Compound, Symmetry, Case, Theory, Remark, Result
wurtzite ZnO, P63mc, "interstitial N, charge +2, spin 1/2, about Cs symmetry, nucleus: O with 1 N at 1.33 Å and 3 Zn at 2.15 to 2.20 Å, 1.33 Å from the atom with the most spin", DD-PBE0 on HSE06 geometries, this charge is never the stable one, ¹⁷O hyperfine coupling (Axx + Ayy + Azz)/3 -18.8 MHz; A_dip(¹⁷O) (A∥ = A_iso + 2A_dip) -30.7 MHz; oxygen-17 quadrupole coupling constant (QCC) -11.3 MHz; Voronoi spin population of the atom 0.158 electrons
solid C6H18SSi2 (SMILES C[Si](C)(C)S[Si](C)(C)C), -, "molecular crystal, sp. gr. C2/c, Z(primitive) = 2", r2SCAN-D4//rev-vdW-DF2, the same calculation in rev-vdW-DF2 missed its lab check on differences between like compounds; melting and decomposition are ignored, common logarithm of the equilibrium vapor pressure in Pa at -25 °C 2.1; common logarithm of the equilibrium vapor pressure in Pa at 25 °C 4.4; common logarithm of the equilibrium vapor pressure in Pa at 75 °C 6.0; subl. temp. (VP = 1 mmHg) 248 K
cubic Mo, Im-3m, "diffusion of molybdenum-site palladium via molybdenum vacancies, path: the lowest for long-range travel", PBEsol, this method missed its lab check, "activation volume for migration (positive when the barrier increases with pressure) 0.2 Å³; strain derivative of the migration barrier for biaxial strain in the (110) plane (tensile positive), minimum over orientations -73 meV/%; dE_m/dε for in-plane biaxial strain, (110) plane (ε > 0 in tension, max. over orientations) 67 meV/%; dE_m/dε (uniaxial stress ∥ [100], tensile ε > 0) -1 meV/%"
amorphous oxide with a metal composition of In:Ga:Zn = 4:1:1, -, "12 Zn atoms, undefected host, quenched structure no. 4", r2SCAN, such values missed their lab check; a learned potential made the glass, "average absolute nuclear quadrupole coupling constant C_Q of ⁶⁷Zn across all sites 21.8 MHz; mean abs(C_Q) of ⁶⁷Zn (6 sites, Zn–O CN = 4) 23.7 MHz; mean abs(C_Q) of ⁶⁷Zn (6 sites, Zn–O CN = 5) 19.9 MHz"
amorphous InGaZnO4 quenched at 270 K/ps, -, "H atom (neighbours Ga at 1.56 Å (which has 3 O); nearest O at 2.60 and 2.62 Å) at interstitial H (charge -1; as H on metal; nearest metals Ga at 1.6 Å, Zn at 2.5 Å, Zn at 2.8 Å, Ga at 3.1 Å and Ga at 3.2 Å)", HSE06 on r2SCAN geometries, "such values missed their lab check, which had only other elements; a learned potential made the glass; usually not the lowest form at this charge", ²H quadrupole coupling C_Q (eQV_zz/h) 0.077 MHz; quadrupole asymmetry parameter η 0.01
"single Bi atom on free-standing ML h-BN with an B-rich 5-7 tilt grain boundary (B-B bonds, misorientation 21.8°)", -, "landing site when arriving from above, periodic 96-atom sheet", HSE06+rVV10 on r2SCAN+rVV10 geometries, "the cell has a second, opposite boundary", "E_HOMO − E_vac (atom side) -5.23 eV; LUMO level, with the atom-side vacuum level as zero -3.13 eV"
gas-phase silyl group transfer between CrO2Cl2 and SiH4 producing CrO2(SiH3)Cl and HCl, -, -, ωB97X-D3(BJ), "a species has a lower, rearranged form", reaction entropy change ΔS at 298 K and a pressure of 1 bar 21.9 J/(mol K); ZPE contribution to the enthalpy of reaction -3.5 kJ mol⁻¹
a vacancy of O at the 180° domain wall on (100) in polar orthorhombic (Pca21) HfO2, -, "with the tetragonal pattern kept and the polar layers in register, charge +2, defect at (0.25, 0.75, 0.25) of the non-polar parent's cell, 3-fold O site, one defect per 51 Å² of wall", PBEsol on r2SCAN+rVV10 geometries, "not checked against measurements; the defect changes its form as the wall passes; uncorrected for its images' field, which can attract the wall", magnitude of the defect energy difference between the two domains 0.007 eV
free-standing (001) slab of monoclinic (P21/c) ZrO2 with 6 cation layers, -, "1 NH3(ads) per side per cell, cell area 27 Å²", one-shot HSE06 on r2SCAN+rVV10 orbitals and geometries, not checked against measurements, "surface energy σ (mean of both faces, relative to the crystal and free NH3 at 0 K) 0.78 J/m²; energy above the monoclinic bulk (space group P21/c), with NH3 referenced to the free molecule at 0 K 218.5 meV per cation; [E(slab + n NH3) − E(bare slab) − n E(NH3)]/n -1.162 eV"
Ca-doped tetragonal (P42/nmc) Hf0.5Zr0.5O2 with Ca on 3.12% of cation sites and compensating vacancies on 1.56% of O sites, -, "polar-phase (111) in-plane lattice, ε∥ = -3%, this phase in its lowest-energy epitaxial orientation, single quasirandom Zr16Hf15CaO63 supercell", r2SCAN+rVV10, "not checked against measurements; the tetragonal cell is distorted, and is tetragonal only on average", calculated energy band gap (counting any defect levels) 3.98 eV
"TiN(111) covered by a complete O layer continuing the N sublattice, with H on one third of the O atoms", -, "RuO4 adsorbed, 0.93 nm² slab cell, gas phase at 10 Pa", transition-state theory on optB88-vdW//r2SCAN+rVV10, not checked against measurements; includes a rearrangement of the surface, "log10(θ) at adsorption-desorption equilibrium for the intact molecule, 250 °C, reactions ignored 0.0"
Ti(cyclo[CCHCHCHCH])(CH3)2Cp adsorbed on Si-terminated TiSi(210) (axes b < c < a), -, -, rev-vdW-DF2, -, nearest surface Si distance from adsorbate Ti 2.68 angstrom; shortest titanium-titanium bond from adsorbate to surface 3.26 angstrom; nearest surface Ti distance from adsorbate C 2.28 angstrom; nearest surface Ti distance from adsorbate H 2.08 angstrom; nearest surface Si distance from adsorbate C 1.99 angstrom; longest titanium-carbon bond length in the adsorbate 2.39 angstrom